Simulation summary

r²SCAN+D4 run on IO3 (space group P-1), (100) surface finished: surface energy σ = 0.2 J/m^2